[r2SCAN molecular dynamics] bare Cu(110), recoil ejection of Cu from the surface, kick 25° from the outward normal at a random open azimuth to the Cu atom, which has 7 Cu-Cu bonds to the surface and is outermost, 0.72 nm² cell at 0 K, one trajectory after a recoil of 6.516 eV: local magnetic moment in the atomic spheres of the Cu at 13.26 fs = 0.00 Bohr magnetons, local magnetic moment in the atomic spheres of the Cu at 26.16 fs = 0.00 Bohr magnetons, local magnetic moment in the atomic spheres of the Cu at 42.32 fs = 0.00 Bohr magnetons, local magnetic moment in the atomic spheres of the Cu at 57.3 fs = 0.00 Bohr magnetons, local magnetic moment in the atomic spheres of the Cu at 78.98 fs = 0.00 Bohr magnetons, local magnetic moment in the atomic spheres of the Cu at 102.49 fs = 0.00 Bohr magnetons